Relaxed structures from a DFT study of the reaction O-H* + ZnEt2 → O-ZnEt* + C2H6 (first ligand exchange) on GaAs(110), with one OH on each top Ga and one H on each top As

They can include metastable forms and reference structures, such as a clean host or a free molecule. Learned potentials proposed many of the starting structures, and made any amorphous part.

A slab (As30C4Ga30H34O12Zn), relaxed in r2SCAN+rVV10 with the first 42 atoms held:
111
Lattice="11.9803 0 0 0 11.2952 0 0 0 30" pbc="T T F"
H 0.693 4.458 6.005
H 4.683 4.457 6.003
H 8.671 4.458 6
H 0.688 10.106 6.002
H 4.677 10.106 6
H 8.676 10.107 6.001
O 3.862 4.509 6.504
O 7.853 4.507 6.505
O 11.853 4.505 6.507
O 3.858 10.156 6.505
O 7.857 10.155 6.505
O 11.848 10.156 6.504
H 2.028 2.266 6.864
H 6.022 2.264 6.863
H 10.014 2.266 6.864
H 2.027 7.912 6.863
H 6.022 7.912 6.863
H 10.016 7.911 6.863
Ga 0.007 5.607 7.942
Ga 4 5.609 7.94
Ga 7.993 5.608 7.941
Ga 0.006 11.257 7.94
Ga 3.999 11.257 7.94
Ga 7.994 11.256 7.94
As 2.003 1.36 8.065
As 5.997 1.359 8.065
As 9.991 1.36 8.066
As 2.004 7.007 8.065
As 5.997 7.007 8.065
As 9.991 7.006 8.065
Ga 1.995 2.848 10.015
Ga 5.989 2.847 10.014
Ga 9.982 2.848 10.015
As 0 4.254 9.992
As 3.993 4.253 9.988
As 7.986 4.253 9.988
Ga 1.995 8.495 10.015
Ga 5.989 8.495 10.014
Ga 9.983 8.493 10.014
As -0.001 9.901 9.988
As 3.993 9.901 9.988
As 7.987 9.9 9.988
Ga 0.009 0.008 11.99
Ga 7.985 0.009 11.987
As 2.003 1.419 11.996
As 5.984 1.412 11.98
As 9.985 1.415 12
Ga 7.989 5.648 11.996
Ga 11.978 5.644 12
Ga 3.988 5.657 11.987
As 1.991 7.064 11.999
As 5.991 7.062 11.99
As 9.984 7.067 11.99
Ga 3.988 11.284 11.999
Ga 5.987 2.863 13.934
Ga 9.987 8.531 13.943
Ga 1.998 2.846 13.979
Ga 9.977 2.83 13.995
As 11.973 4.239 14
As 3.99 4.259 13.984
As 7.991 4.258 14.007
Ga 1.998 8.457 14.008
Ga 5.996 8.478 13.977
As 0.02 9.9 13.992
As 3.99 9.881 14.007
As 7.976 9.912 13.996
As 1.988 1.372 15.94
As 5.963 1.409 15.88
As 6 7.001 15.932
As 9.993 7.057 15.874
As 9.969 1.331 15.957
Ga 4.016 5.572 16.047
As 1.983 6.944 15.961
Ga 0.003 11.236 16.034
Ga 3.998 11.283 16.023
Ga 7.924 11.284 16.035
Ga 8.023 5.631 16.055
Ga 11.928 5.579 16.057
H 9.969 2.249 17.148
H 2.005 2.289 17.133
H 5.911 2.346 17.051
H 10.051 7.946 17.09
H 5.998 7.952 17.099
H 1.946 7.86 17.155
O 4.141 4.322 17.355
O 0.099 10.013 17.381
O 11.757 4.478 17.477
O 8.436 4.587 17.482
O 4.185 10.156 17.452
O 7.615 10.248 17.516
H 8.173 9.467 17.594
H 10.842 4.488 17.791
H 3.348 9.921 17.869
H 7.692 4.211 17.962
H 4.002 4.678 18.239
H 11.923 10.391 18.252
H 4.217 7.595 18.478
H 7.65 1.634 18.55
H 5.095 1.391 18.871
H 6.687 7.767 19.124
Zn 5.922 10.26 19.087
C 5.823 0.888 19.52
C 7.146 1.66 19.523
C 4.561 7.644 19.517
C 5.913 8.357 19.636
H 7.024 2.718 19.793
H 4.578 6.617 19.905
H 3.778 8.172 20.071
H 7.856 1.236 20.238
H 5.384 0.954 20.524
H 6.219 8.347 20.689

A slab (As30C4Ga30H34O12Zn), relaxed in r2SCAN+rVV10 with the first 42 atoms held:
111
Lattice="11.9803 0 0 0 11.2952 0 0 0 30" pbc="T T F"
H 0.693 4.458 6.005
H 4.683 4.457 6.003
H 8.671 4.458 6
H 0.688 10.106 6.002
H 4.677 10.106 6
H 8.676 10.107 6.001
O 3.862 4.509 6.504
O 7.853 4.507 6.505
O 11.853 4.505 6.507
O 3.858 10.156 6.505
O 7.857 10.155 6.505
O 11.848 10.156 6.504
H 2.028 2.266 6.864
H 6.022 2.264 6.863
H 10.014 2.266 6.864
H 2.027 7.912 6.863
H 6.022 7.912 6.863
H 10.016 7.911 6.863
Ga 0.007 5.607 7.942
Ga 4 5.609 7.94
Ga 7.993 5.608 7.941
Ga 0.006 11.257 7.94
Ga 3.999 11.257 7.94
Ga 7.994 11.256 7.94
As 2.003 1.36 8.065
As 5.997 1.359 8.065
As 9.991 1.36 8.066
As 2.004 7.007 8.065
As 5.997 7.007 8.065
As 9.991 7.006 8.065
Ga 1.995 2.848 10.015
Ga 5.989 2.847 10.014
Ga 9.982 2.848 10.015
As 0 4.254 9.992
As 3.993 4.253 9.988
As 7.986 4.253 9.988
Ga 1.995 8.495 10.015
Ga 5.989 8.495 10.014
Ga 9.983 8.493 10.014
As -0.001 9.901 9.988
As 3.993 9.901 9.988
As 7.987 9.9 9.988
Ga 3.994 0.006 11.987
Ga 11.975 0.005 11.992
As 1.996 1.415 11.996
As 5.993 1.414 11.985
As 9.981 1.418 11.999
Ga -0.001 5.645 12
Ga 3.988 5.653 11.991
Ga 7.988 5.653 11.989
As 1.993 7.067 11.993
As 5.989 7.064 11.989
As 9.985 7.064 11.999
Ga 7.991 11.291 11.997
Ga 5.984 2.861 13.946
Ga 2.005 2.837 13.984
Ga 9.979 2.837 13.99
As 0.001 4.237 13.998
As 3.988 4.263 13.995
As 7.987 4.254 13.986
Ga 2.002 8.513 13.961
Ga 5.98 8.485 13.971
Ga 9.985 8.471 13.997
As 4 9.915 13.992
As 7.988 9.888 14.008
As 11.973 9.895 13.994
As 2.002 1.348 15.943
As 5.981 1.412 15.9
As 2.005 7.029 15.898
As 5.987 7.015 15.924
As 9.998 6.956 15.946
As 9.98 1.355 15.953
Ga 0.05 5.581 16.047
Ga 3.992 5.617 16.049
Ga 7.966 5.581 16.041
Ga 11.978 11.238 16.033
Ga 4.022 11.272 16.04
Ga 7.945 11.293 16.023
H 2.019 2.266 17.135
H 6.02 2.338 17.079
H 9.982 2.277 17.142
H 1.958 7.92 17.11
H 10.048 7.868 17.148
H 5.963 7.956 17.098
O 7.831 4.327 17.343
O 0.04 10.012 17.379
O 4.23 10.112 17.44
O 0.089 4.467 17.472
O 3.747 4.491 17.451
O 7.684 10.244 17.503
H 8.253 9.47 17.562
H 0.949 4.493 17.907
H 3.407 9.917 17.901
H 4.491 4.463 18.061
H 8.188 4.588 18.197
H 11.833 10.391 18.244
H 7.69 1.591 18.656
H 5.152 1.281 18.905
H 7.005 7.773 19.062
Zn 6.033 10.171 19.079
H 5.266 7.712 19.227
C 5.867 0.777 19.569
C 7.181 1.562 19.625
C 6.157 8.256 19.571
H 7.045 2.606 19.937
H 7.885 1.108 20.328
H 5.395 0.812 20.559
C 6.313 8.066 21.086
H 6.381 7.013 21.382
H 7.212 8.562 21.462
H 5.47 8.498 21.631

A slab (As30C4Ga30H34O12Zn), relaxed in r2SCAN+rVV10 with the first 42 atoms held:
111
Lattice="11.9803 0 0 0 11.2952 0 0 0 30" pbc="T T F"
H 0.693 4.458 6.005
H 4.683 4.457 6.003
H 8.671 4.458 6
H 0.688 10.106 6.002
H 4.677 10.106 6
H 8.676 10.107 6.001
O 3.862 4.509 6.504
O 7.853 4.507 6.505
O 11.853 4.505 6.507
O 3.858 10.156 6.505
O 7.857 10.155 6.505
O 11.848 10.156 6.504
H 2.028 2.266 6.864
H 6.022 2.264 6.863
H 10.014 2.266 6.864
H 2.027 7.912 6.863
H 6.022 7.912 6.863
H 10.016 7.911 6.863
Ga 0.007 5.607 7.942
Ga 4 5.609 7.94
Ga 7.993 5.608 7.941
Ga 0.006 11.257 7.94
Ga 3.999 11.257 7.94
Ga 7.994 11.256 7.94
As 2.003 1.36 8.065
As 5.997 1.359 8.065
As 9.991 1.36 8.066
As 2.004 7.007 8.065
As 5.997 7.007 8.065
As 9.991 7.006 8.065
Ga 1.995 2.848 10.015
Ga 5.989 2.847 10.014
Ga 9.982 2.848 10.015
As 0 4.254 9.992
As 3.993 4.253 9.988
As 7.986 4.253 9.988
Ga 1.995 8.495 10.015
Ga 5.989 8.495 10.014
Ga 9.983 8.493 10.014
As -0.001 9.901 9.988
As 3.993 9.901 9.988
As 7.987 9.9 9.988
Ga 3.995 0.013 11.981
Ga 11.974 0.003 11.993
As 1.993 1.415 11.998
As 5.996 1.413 11.994
As 9.98 1.42 11.989
Ga 3.992 5.632 12.007
Ga 0.008 5.658 11.988
Ga 7.976 5.657 11.987
As 2.003 7.066 11.989
As 5.982 7.064 11.989
As 9.982 7.062 12
Ga 7.991 11.287 12.001
Ga 9.984 2.907 13.923
Ga 1.994 8.52 13.947
Ga 1.987 2.815 14.002
Ga 5.992 2.812 13.996
As 3.99 4.223 14.017
As 0.02 4.265 13.986
As 7.963 4.26 13.987
Ga 5.985 8.49 13.967
Ga 9.989 8.465 14.003
As 3.998 9.904 13.97
As 7.995 9.889 14.015
As 11.967 9.907 14.004
As 9.988 1.474 15.872
As 2.012 7.046 15.883
As 5.987 7.009 15.913
Ga 8.06 0.009 16.026
Ga 11.906 -0.001 16.035
As 1.996 1.308 15.965
As 5.999 1.318 15.962
Ga 3.983 5.621 16.035
Ga 7.971 5.579 16.048
As 10.002 6.947 15.951
Ga 4.002 11.189 16.043
Ga 0.059 5.592 16.052
H 6.028 2.255 17.138
H 9.978 2.361 17.086
H 2.065 7.944 17.091
H 5.957 7.946 17.091
H 10.015 7.856 17.149
H 2.014 2.227 17.156
O 7.841 4.343 17.371
O 3.95 9.928 17.35
O 0.196 4.477 17.47
O 3.732 4.543 17.478
O 8.33 10.218 17.487
O 11.409 10.256 17.456
H 9.284 10.124 17.656
H 1.1 4.485 17.811
H 0.153 9.845 17.937
H 4.494 4.518 18.067
H 8.026 4.708 18.242
H 4.354 10.239 18.17
H 7.914 7.393 18.41
H 5.44 0.435 18.789
H 7.815 1.327 18.844
H 5.532 6.758 19.114
Zn 6.965 9.634 19.11
C 7.471 7.75 19.349
C 6.153 0.078 19.544
C 7.217 1.166 19.746
C 6.368 6.798 19.82
H 6.78 2.135 20.016
H 6.718 5.767 19.96
H 8.294 7.739 20.076
H 7.919 0.9 20.541
H 5.562 11.269 20.461
H 5.948 7.116 20.776

A slab (As30C4Ga30H34O12Zn), relaxed in r2SCAN+rVV10 with the first 42 atoms held:
111
Lattice="11.9803 0 0 0 11.2952 0 0 0 30" pbc="T T F"
H 0.693 4.458 6.005
H 4.682 4.457 6.003
H 8.671 4.458 6
H 0.688 10.106 6.002
H 4.677 10.106 6
H 8.676 10.107 6.001
O 3.862 4.509 6.504
O 7.853 4.507 6.505
O 11.853 4.505 6.507
O 3.858 10.156 6.504
O 7.857 10.155 6.505
O 11.848 10.156 6.504
H 2.028 2.266 6.864
H 6.022 2.264 6.863
H 10.014 2.266 6.864
H 2.027 7.912 6.863
H 6.022 7.912 6.863
H 10.016 7.911 6.863
Ga 0.007 5.608 7.942
Ga 4 5.609 7.94
Ga 7.993 5.608 7.94
Ga 0.006 11.257 7.94
Ga 3.999 11.257 7.94
Ga 7.994 11.256 7.94
As 2.003 1.36 8.065
As 5.998 1.359 8.064
As 9.991 1.36 8.066
As 2.004 7.007 8.065
As 5.997 7.007 8.065
As 9.991 7.006 8.065
Ga 1.995 2.848 10.015
Ga 5.989 2.847 10.014
Ga 9.982 2.848 10.015
As 0 4.254 9.992
As 3.993 4.253 9.988
As 7.986 4.253 9.988
Ga 1.995 8.494 10.015
Ga 5.989 8.495 10.014
Ga 9.983 8.494 10.014
As -0.001 9.901 9.988
As 3.993 9.901 9.988
As 7.987 9.9 9.988
Ga 0 0.012 11.982
Ga 7.982 0.003 11.993
As 2.002 1.412 11.994
As 5.988 1.42 11.988
As 9.981 1.416 11.997
Ga 11.979 5.633 12.011
Ga 3.985 5.657 11.988
Ga 7.994 5.658 11.984
As 1.99 7.063 11.99
As 5.989 7.065 12
As 9.989 7.066 11.989
Ga 3.997 11.29 12.001
Ga 5.99 2.907 13.924
Ga 2.001 2.81 13.996
Ga 9.975 2.816 13.999
As 0 4.221 14.017
As 3.97 4.262 13.988
As 8.007 4.265 13.983
Ga 1.995 8.49 13.969
Ga 5.995 8.472 14
Ga 9.98 8.514 13.954
As 0.004 9.899 13.97
As 4.001 9.894 14.015
As 7.976 9.908 14.006
As 5.994 1.477 15.876
As 1.992 7.006 15.911
As 6.003 6.959 15.941
As 9.994 7.034 15.89
Ga 4.068 0.01 16.028
Ga 7.915 0.006 16.034
As 2.005 1.316 15.961
As 9.986 1.315 15.962
Ga 3.979 5.583 16.048
Ga 8.029 5.592 16.048
Ga 11.972 5.613 16.038
Ga 0.005 11.187 16.038
H 2.027 2.252 17.138
H 5.993 2.37 17.084
H 1.958 7.944 17.087
H 6.028 7.868 17.14
H 10.049 7.931 17.099
H 10.013 2.236 17.152
O 11.918 9.916 17.335
O 3.867 4.342 17.367
O 8.094 4.475 17.469
O 11.754 4.524 17.477
O 4.338 10.214 17.485
O 7.425 10.267 17.46
H 5.291 10.119 17.653
H 8.97 4.479 17.871
H 8.151 9.832 17.917
H 0.524 4.543 18.079
H 4.08 4.699 18.236
H 0.288 10.227 18.178
H 3.913 7.376 18.388
H 1.48 0.387 18.742
H 3.833 1.322 18.884
H 1.535 6.775 19.135
Zn 2.996 9.621 19.119
C 3.495 7.733 19.338
C 2.164 0.058 19.536
C 3.198 1.168 19.761
C 2.387 6.793 19.823
H 2.721 5.754 19.942
H 2.732 2.134 19.99
H 4.332 7.701 20.048
H 1.536 11.253 20.429
H 3.866 0.93 20.593
H 1.993 7.107 20.793

A slab (As30Ga30H24O12), relaxed in r2SCAN+rVV10 with the first 42 atoms held:
96
Lattice="11.9803 0 0 0 11.2952 0 0 0 30" pbc="T T F"
H 0.693 4.458 6.005
H 4.682 4.457 6.003
H 8.671 4.458 6
H 0.688 10.106 6.002
H 4.677 10.106 6
H 8.676 10.107 6.001
O 3.862 4.509 6.504
O 7.853 4.507 6.505
O 11.853 4.505 6.507
O 3.858 10.156 6.504
O 7.857 10.155 6.505
O 11.848 10.156 6.504
H 2.028 2.266 6.864
H 6.022 2.264 6.863
H 10.014 2.266 6.864
H 2.027 7.912 6.863
H 6.022 7.912 6.863
H 10.016 7.911 6.863
Ga 0.007 5.608 7.942
Ga 4 5.609 7.94
Ga 7.993 5.608 7.94
Ga 0.006 11.257 7.94
Ga 3.999 11.257 7.94
Ga 7.994 11.256 7.94
As 2.003 1.36 8.065
As 5.998 1.359 8.064
As 9.991 1.36 8.066
As 2.004 7.007 8.065
As 5.997 7.007 8.065
As 9.991 7.006 8.065
Ga 1.995 2.848 10.015
Ga 5.989 2.847 10.014
Ga 9.982 2.848 10.015
As 0 4.254 9.992
As 3.993 4.253 9.988
As 7.986 4.253 9.988
Ga 1.995 8.494 10.015
Ga 5.989 8.495 10.014
Ga 9.983 8.494 10.014
As -0.001 9.901 9.988
As 3.993 9.901 9.988
As 7.987 9.9 9.988
Ga 3.995 0.002 11.989
Ga 7.984 0 11.991
Ga 11.979 0.005 11.995
As 1.998 1.416 11.992
As 5.99 1.418 11.998
As 9.98 1.416 11.991
Ga 3.999 5.644 11.998
Ga 7.978 5.647 11.994
Ga 0 5.659 11.987
As 2.001 7.062 11.993
As 5.988 7.068 11.994
As 9.978 7.062 11.993
Ga 5.99 2.82 14.001
Ga 2.001 2.858 13.963
Ga 9.979 2.868 13.954
As 0.002 4.255 13.979
As 4.004 4.252 14.009
As 7.973 4.254 14.002
Ga 2.003 8.492 13.972
Ga 5.988 8.497 13.975
Ga 9.971 8.487 13.976
As 3.993 9.904 13.992
As 7.985 9.904 13.997
As 11.977 9.887 13.995
As 1.994 1.375 15.911
As 9.987 1.391 15.899
As 1.999 6.999 15.917
As 5.993 7.03 15.936
As 9.991 6.987 15.921
As 5.992 1.315 15.955
Ga 0.011 5.591 16.029
Ga 11.972 11.268 16.005
Ga 4.007 5.618 16.056
Ga 7.976 5.612 16.051
Ga 3.97 11.24 16.052
Ga 8.016 11.249 16.056
H 2.003 2.283 17.111
H 10.023 2.294 17.102
H 1.969 7.899 17.122
H 5.996 7.947 17.129
H 10.026 7.884 17.129
H 6.011 2.226 17.152
O 11.933 10.105 17.414
O 3.875 4.516 17.491
O 7.826 4.494 17.473
O 11.895 4.477 17.461
O 3.936 10.104 17.462
O 8.084 10.14 17.484
H 8.995 10.016 17.773
H 3.059 10.058 17.856
H 0.723 4.496 17.984
H 4.703 4.458 17.979
H 8.626 4.468 18.007
H 11.93 10.555 18.265

A slab (As30Ga30H24O12), relaxed in r2SCAN+rVV10 with the first 42 atoms held:
96
Lattice="11.9803 0 0 0 11.2952 0 0 0 30" pbc="T T F"
H 0.693 4.458 6.005
H 4.682 4.457 6.003
H 8.671 4.458 6
H 0.688 10.106 6.002
H 4.677 10.106 6
H 8.676 10.107 6.001
O 3.862 4.509 6.504
O 7.853 4.507 6.505
O 11.853 4.505 6.507
O 3.858 10.156 6.504
O 7.857 10.155 6.505
O 11.848 10.156 6.504
H 2.028 2.266 6.864
H 6.022 2.264 6.863
H 10.014 2.266 6.864
H 2.027 7.912 6.863
H 6.022 7.912 6.863
H 10.016 7.911 6.863
Ga 0.007 5.608 7.942
Ga 4 5.609 7.94
Ga 7.993 5.608 7.94
Ga 0.006 11.257 7.94
Ga 3.999 11.257 7.94
Ga 7.994 11.256 7.94
As 2.003 1.36 8.065
As 5.998 1.359 8.064
As 9.991 1.36 8.066
As 2.004 7.007 8.065
As 5.997 7.007 8.065
As 9.991 7.006 8.065
Ga 1.995 2.848 10.015
Ga 5.989 2.847 10.014
Ga 9.982 2.848 10.015
As 0 4.254 9.992
As 3.993 4.253 9.988
As 7.986 4.253 9.988
Ga 1.995 8.494 10.015
Ga 5.989 8.495 10.014
Ga 9.983 8.494 10.014
As -0.001 9.901 9.988
As 3.993 9.901 9.988
As 7.987 9.9 9.988
Ga 3.993 0.002 11.993
Ga 7.986 0.001 11.993
Ga 11.979 0.003 11.991
As 1.996 1.416 11.993
As 5.99 1.416 11.993
As 9.982 1.417 11.994
Ga 3.993 5.649 11.993
Ga 7.986 5.649 11.993
Ga -0.001 5.65 11.996
As 1.997 7.064 11.994
As 5.989 7.064 11.993
As 9.983 7.063 11.993
Ga 1.994 2.846 13.973
Ga 5.989 2.848 13.971
Ga 9.982 2.846 13.974
As -0.001 4.254 14.001
As 3.992 4.252 13.997
As 7.987 4.253 13.997
Ga 1.996 8.495 13.972
Ga 5.988 8.494 13.973
Ga 9.982 8.496 13.97
As -0.001 9.899 13.992
As 3.993 9.902 13.999
As 7.986 9.901 13.999
As 2.002 1.357 15.921
As 5.997 1.362 15.921
As 9.992 1.356 15.922
As 2.004 7.01 15.922
As 5.996 7.005 15.922
As 9.989 7.008 15.919
Ga 0.006 5.612 16.048
Ga 3.997 5.608 16.044
Ga 7.993 5.609 16.045
Ga 0.006 11.251 16.041
Ga 4 11.258 16.048
Ga 7.99 11.257 16.048
H 2.018 2.263 17.123
H 6.025 2.265 17.124
H 10.021 2.26 17.124
H 2.034 7.916 17.123
H 6.02 7.909 17.124
H 10.014 7.913 17.122
O 3.857 4.507 17.48
O 7.861 4.51 17.483
O 11.846 4.516 17.488
O 11.856 10.137 17.468
O 3.868 10.156 17.483
O 7.843 10.169 17.492
H 4.682 4.445 17.973
H 0.687 4.46 17.986
H 8.686 4.453 17.975
H 0.693 10.1 17.975
H 4.692 10.103 17.978
H 8.676 10.081 17.967

A slab (As30C2Ga30H28O12Zn), relaxed in r2SCAN+rVV10 with the first 42 atoms held:
103
Lattice="11.9803 0 0 0 11.2952 0 0 0 30" pbc="T T F"
H 0.693 4.458 6.005
H 4.683 4.457 6.003
H 8.671 4.458 6
H 0.688 10.106 6.002
H 4.677 10.106 6
H 8.676 10.107 6.001
O 3.862 4.509 6.504
O 7.853 4.507 6.505
O 11.853 4.505 6.507
O 3.858 10.156 6.505
O 7.857 10.155 6.505
O 11.848 10.156 6.504
H 2.028 2.266 6.864
H 6.022 2.264 6.863
H 10.014 2.266 6.864
H 2.027 7.912 6.863
H 6.022 7.912 6.863
H 10.016 7.911 6.863
Ga 0.007 5.607 7.942
Ga 4 5.609 7.94
Ga 7.993 5.608 7.941
Ga 0.006 11.257 7.94
Ga 3.999 11.257 7.94
Ga 7.994 11.256 7.94
As 2.003 1.36 8.065
As 5.997 1.359 8.065
As 9.991 1.36 8.066
As 2.004 7.007 8.065
As 5.997 7.007 8.065
As 9.991 7.006 8.065
Ga 1.995 2.848 10.015
Ga 5.989 2.847 10.014
Ga 9.982 2.848 10.015
As 0 4.254 9.992
As 3.993 4.253 9.988
As 7.986 4.253 9.988
Ga 1.995 8.495 10.015
Ga 5.989 8.495 10.014
Ga 9.983 8.493 10.014
As -0.001 9.901 9.988
As 3.993 9.901 9.988
As 7.987 9.9 9.988
Ga 3.993 0.002 11.993
Ga 11.977 -0.001 11.99
As 1.994 1.411 11.994
As 5.991 1.415 11.985
As 9.981 1.409 11.993
Ga 11.977 5.639 12.006
Ga 3.986 5.66 11.985
Ga 7.999 5.661 11.982
As 1.99 7.067 11.993
As 5.992 7.063 11.994
As 9.99 7.072 11.997
Ga 7.986 11.287 12.005
Ga 5.994 2.897 13.921
Ga 2 2.823 13.987
Ga 9.986 2.81 13.992
As 11.978 4.23 14.01
As 3.975 4.258 13.98
As 8.011 4.253 13.97
Ga 1.986 8.5 13.969
Ga 6.003 8.496 13.974
Ga 9.969 8.502 13.98
As 3.998 9.893 14.001
As 7.983 9.92 14.034
As 11.974 9.901 13.995
As 2.012 1.325 15.944
As 6.032 1.459 15.866
As 1.986 7.007 15.913
As 5.989 6.957 15.891
As 9.976 7.003 15.924
Ga 4.089 0.036 15.983
As 9.968 1.327 15.959
Ga 3.973 5.591 16.036
Ga 7.998 5.577 16.026
Ga 11.973 5.601 16.047
Ga 7.934 11.237 16.14
Ga 11.972 11.233 16.051
H 2.043 2.245 17.135
H 10.044 2.261 17.137
H 5.97 2.35 17.075
H 6.012 7.816 17.14
H 1.95 7.905 17.122
H 9.954 7.899 17.133
O 0.124 10.069 17.439
O 3.811 4.506 17.481
O 7.865 4.481 17.464
O 11.869 4.514 17.496
O 4.497 10.311 17.476
O 7.779 10.209 17.562
H 3.75 9.853 17.876
H 8.679 4.448 17.977
H 0.721 4.473 17.978
H 4.616 4.472 18.008
H 11.361 10.13 18.047
Zn 6.336 9.561 18.45
H 4.001 7.465 18.704
C 4.138 7.998 19.651
H 3.44 8.841 19.66
C 5.584 8.449 19.855
H 6.234 7.574 19.959
H 3.803 7.317 20.44
H 5.674 8.997 20.799

A slab (As30C2Ga30H28O12Zn), relaxed in r2SCAN+rVV10 with the first 42 atoms held:
103
Lattice="11.9803 0 0 0 11.2952 0 0 0 30" pbc="T T F"
H 0.693 4.458 6.005
H 4.683 4.457 6.003
H 8.671 4.458 6
H 0.688 10.106 6.002
H 4.677 10.106 6
H 8.676 10.107 6.001
O 3.862 4.509 6.504
O 7.853 4.507 6.505
O 11.853 4.505 6.507
O 3.858 10.156 6.505
O 7.857 10.155 6.505
O 11.848 10.156 6.504
H 2.028 2.266 6.864
H 6.022 2.264 6.863
H 10.014 2.266 6.864
H 2.027 7.912 6.863
H 6.022 7.912 6.863
H 10.016 7.911 6.863
Ga 0.007 5.607 7.942
Ga 4 5.609 7.94
Ga 7.993 5.608 7.941
Ga 0.006 11.257 7.94
Ga 3.999 11.257 7.94
Ga 7.994 11.256 7.94
As 2.003 1.36 8.065
As 5.997 1.359 8.065
As 9.991 1.36 8.066
As 2.004 7.007 8.065
As 5.997 7.007 8.065
As 9.991 7.006 8.065
Ga 1.995 2.848 10.015
Ga 5.989 2.847 10.014
Ga 9.982 2.848 10.015
As 0 4.254 9.992
As 3.993 4.253 9.988
As 7.986 4.253 9.988
Ga 1.995 8.495 10.015
Ga 5.989 8.495 10.014
Ga 9.983 8.493 10.014
As -0.001 9.901 9.988
As 3.993 9.901 9.988
As 7.987 9.9 9.988
Ga 0.002 0.001 11.994
Ga 7.984 0.003 11.988
As 1.998 1.417 11.987
As 5.987 1.411 11.995
As 9.983 1.412 11.993
Ga 7.982 5.637 12.004
Ga 4.007 5.656 11.985
Ga 11.971 5.661 11.988
As 1.999 7.059 11.989
As 5.996 7.071 11.996
As 9.975 7.067 11.994
Ga 3.991 11.289 12.004
Ga 2.002 2.891 13.93
Ga 5.99 2.806 14
Ga 9.983 2.825 13.983
As 7.981 4.232 14.013
As 4.017 4.252 13.978
As 11.962 4.254 13.979
Ga 2.012 8.485 13.968
Ga 5.976 8.511 13.972
Ga 9.973 8.506 13.967
As 0.01 9.891 14
As 3.985 9.919 14.03
As 7.982 9.908 13.993
As 9.994 1.327 15.939
As 2.029 1.458 15.879
As 2 6.946 15.888
As 5.987 7.019 15.914
As 9.98 7.016 15.909
Ga 0.085 0.033 15.985
As 5.962 1.315 15.966
Ga 4.021 5.581 16.035
Ga 7.981 5.618 16.044
Ga 11.96 5.579 16.029
Ga 3.922 11.224 16.144
Ga 7.976 11.236 16.054
H 10.037 2.246 17.13
H 6.033 2.25 17.144
H 1.949 2.359 17.081
H 2.029 7.846 17.104
H 5.964 7.914 17.124
H 9.939 7.921 17.113
O 11.797 4.404 17.406
O 3.968 4.498 17.486
O 7.855 4.554 17.508
O 8.14 10.085 17.451
O 3.755 10.167 17.547
O 0.464 10.299 17.481
H 8.715 4.405 17.915
H 4.812 4.481 17.95
H 11.672 9.97 17.954
H 7.379 10.107 18.04
H 0.259 4.716 18.202
Zn 2.322 9.555 18.47
H 0.125 7.315 18.748
H 1.635 6.518 19.184
C 0.872 7.217 19.543
C 1.486 8.568 19.921
H 0.714 9.222 20.342
H 0.371 6.741 20.393
H 2.224 8.425 20.715

A slab (As30C2Ga30H28O12Zn), relaxed in r2SCAN+rVV10 with the first 42 atoms held:
103
Lattice="11.9803 0 0 0 11.2952 0 0 0 30" pbc="T T F"
H 0.693 4.458 6.005
H 4.683 4.457 6.003
H 8.671 4.458 6
H 0.688 10.106 6.002
H 4.677 10.106 6
H 8.676 10.107 6.001
O 3.862 4.509 6.504
O 7.853 4.507 6.505
O 11.853 4.505 6.507
O 3.858 10.156 6.505
O 7.857 10.155 6.505
O 11.848 10.156 6.504
H 2.028 2.266 6.864
H 6.022 2.264 6.863
H 10.014 2.266 6.864
H 2.027 7.912 6.863
H 6.022 7.912 6.863
H 10.016 7.911 6.863
Ga 0.007 5.607 7.942
Ga 4 5.609 7.94
Ga 7.993 5.608 7.941
Ga 0.006 11.257 7.94
Ga 3.999 11.257 7.94
Ga 7.994 11.256 7.94
As 2.003 1.36 8.065
As 5.997 1.359 8.065
As 9.991 1.36 8.066
As 2.004 7.007 8.065
As 5.997 7.007 8.065
As 9.991 7.006 8.065
Ga 1.995 2.848 10.015
Ga 5.989 2.847 10.014
Ga 9.982 2.848 10.015
As 0 4.254 9.992
As 3.993 4.253 9.988
As 7.986 4.253 9.988
Ga 1.995 8.495 10.015
Ga 5.989 8.495 10.014
Ga 9.983 8.493 10.014
As -0.001 9.901 9.988
As 3.993 9.901 9.988
As 7.987 9.9 9.988
Ga 3.993 0.002 11.995
As 1.993 1.411 11.993
As 5.992 1.413 11.984
As 9.983 1.409 11.994
Ga 11.976 5.64 12.006
Ga 3.984 5.66 11.985
Ga 7.999 5.66 11.982
As 1.989 7.068 11.995
As 5.991 7.063 11.989
As 9.989 7.073 11.998
Ga 7.987 11.286 12.006
Ga 11.977 11.293 11.99
Ga 5.994 2.895 13.919
Ga 1.995 2.826 13.982
Ga 9.986 2.807 13.995
As 8.012 4.25 13.967
As 11.974 4.233 14.012
As 3.974 4.255 13.976
Ga 1.99 8.501 13.972
Ga 6.003 8.498 13.964
Ga 9.968 8.498 13.985
As 3.999 9.898 14.007
As 7.983 9.919 14.037
As 11.974 9.898 13.994
As 2.001 1.334 15.94
As 6.029 1.462 15.867
As 1.996 7.005 15.913
As 5.993 6.953 15.871
As 9.98 6.998 15.931
Ga 4.077 0.051 15.988
As 9.962 1.323 15.964
Ga 3.983 5.587 16.03
Ga 8.001 5.574 16.021
Ga 11.967 11.23 16.05
Ga 0.001 5.602 16.053
Ga 7.926 11.234 16.147
H 2.033 2.255 17.13
H 10.04 2.261 17.139
H 5.97 2.358 17.073
H 5.991 7.819 17.116
H 1.969 7.9 17.125
H 9.951 7.897 17.138
O 7.847 4.46 17.445
O 0.126 10.054 17.427
O 3.83 4.509 17.482
O 11.895 4.515 17.502
O 4.466 10.347 17.501
O 7.756 10.212 17.573
H 3.706 9.933 17.923
H 0.755 4.472 17.97
H 4.638 4.485 18.007
H 8.618 4.483 18.021
H 11.403 10.154 18.075
Zn 6.305 9.513 18.405
H 6.519 6.461 19.144
H 4.507 8.018 19.308
C 5.488 8.314 19.701
C 6.311 7.067 20.032
H 7.277 7.327 20.468
H 5.286 8.885 20.612
H 5.798 6.415 20.747
